DFT results

r2SCAN + SOC predicts that hole transport in CuInP2Se6 (P-31c) (remark: The undoped crystal's own electrons and holes change the coefficient by 10 μV/K or more up to 10¹⁹ per cm³ at 600 K and up to 10²⁰ at 900 K, and the second set's often at heavier doping and lower temperature too. Those values, of which some even have their sign reversed, hang on the gap, and on giving electrons and holes the same relaxation time. r2SCAN usually makes a gap too narrow. HSE06 gives these bands a gap of 1.22 eV) has a S (300 K, doping 1e+18 cm⁻³) of 702 uV/K, a S (300 K, doping 1e+19 cm⁻³) of 504 uV/K, a S (300 K, doping 1e+20 cm⁻³) of 309 uV/K and a S (300 K, doping 1e+21 cm⁻³) of 124 uV/K. r2SCAN + SOC predicts that hole transport in high-temperature BaSiO3 (remark: The holes are so heavy that they may hop rather than move in bands, which the calculation assumes) has a S (300 K, doping 1e+18 cm⁻³) of 761 uV/K, a S (300 K, doping 1e+19 cm⁻³) of 563 uV/K, a S (300 K, doping 1e+20 cm⁻³) of 366 uV/K and a S (300 K, doping 1e+21 cm⁻³) of 178 uV/K. HSE06 + SOC predicts that conduction-band electrons in MgInAlS4 (I-4) has a S (300 K, doping 1e+18 cm⁻³) of -341 uV/K, a S (300 K, doping 1e+19 cm⁻³) of -158 uV/K and a S (300 K, doping 1e+20 cm⁻³) of -44 uV/K. HSE06 + SOC predicts that electrons in BeGeSb2 (I-42d) has a S (300 K, doping 1e+18 cm⁻³) of -394 uV/K, a S (300 K, doping 1e+19 cm⁻³) of -206 uV/K, a S (300 K, doping 1e+20 cm⁻³) of -71 uV/K and a S (300 K, doping 1e+21 cm⁻³) of -35 uV/K. r2SCAN + SOC predicts that electrons in NH4La(SO4)2 (P21/m) (remark: The electrons are so heavy that they may hop rather than move in bands, which the calculation assumes) has a S (300 K, doping 1e+18 cm⁻³) of -834 uV/K, a S (300 K, doping 1e+19 cm⁻³) of -636 uV/K, a S (300 K, doping 1e+20 cm⁻³) of -437 uV/K and a S (300 K, doping 1e+21 cm⁻³) of -236 uV/K. r2SCAN + SOC gives hole transport in ZnNi(CN)4 (P42/mcm) (remark: The holes are so heavy that they may hop rather than move in bands, which the calculation assumes) a S (300 K, doping 1e+18 cm⁻³) of 805 uV/K, a S (300 K, doping 1e+19 cm⁻³) of 607 uV/K, a S (300 K, doping 1e+20 cm⁻³) of 408 uV/K and a S (300 K, doping 1e+21 cm⁻³) of 205 uV/K. r2SCAN + SOC predicts that conduction-band electrons in SrSbF5 (Pbcm) has a S (300 K, doping 1e+18 cm⁻³) of -477 uV/K, a S (300 K, doping 1e+19 cm⁻³) of -285 uV/K, a S (300 K, doping 1e+20 cm⁻³) of -137 uV/K and a S (300 K, doping 1e+21 cm⁻³) of -52 uV/K. HSE06 + SOC gives conduction-band electrons in Cs2Te5 (Cmcm) a S (300 K, doping 1e+18 cm⁻³) of -467 uV/K, a S (300 K, doping 1e+19 cm⁻³) of -271 uV/K, a S (300 K, doping 1e+20 cm⁻³) of -99 uV/K and a S (300 K, doping 1e+21 cm⁻³) of -36 uV/K. HSE06 + SOC gives holes in CsLaCdTe3 (Cmcm) a S (300 K, doping 1e+18 cm⁻³) of 456 uV/K, a S (300 K, doping 1e+19 cm⁻³) of 266 uV/K, a S (300 K, doping 1e+20 cm⁻³) of 124 uV/K and a S (300 K, doping 1e+21 cm⁻³) of 36 uV/K. HSE06 + SOC predicts that conduction-band electrons in ordered Ga0.5Al0.5F3 (R-3) has a S (300 K, doping 1e+18 cm⁻³) of -419 uV/K, a S (300 K, doping 1e+19 cm⁻³) of -227 uV/K and a S (300 K, doping 1e+20 cm⁻³) of -77 uV/K. r2SCAN + SOC gives hole transport in tetragonal CsHF2 a S (300 K, doping 1e+18 cm⁻³) of 701 uV/K, a S (300 K, doping 1e+19 cm⁻³) of 504 uV/K, a S (300 K, doping 1e+20 cm⁻³) of 314 uV/K and a S (300 K, doping 1e+21 cm⁻³) of 164 uV/K. r2SCAN + SOC gives conduction-band electrons in SrCa2(PO4)2 (R-3m) a S (300 K, doping 1e+18 cm⁻³) of -625 uV/K, a S (300 K, doping 1e+19 cm⁻³) of -426 uV/K, a S (300 K, doping 1e+20 cm⁻³) of -231 uV/K and a S (300 K, doping 1e+21 cm⁻³) of -70 uV/K.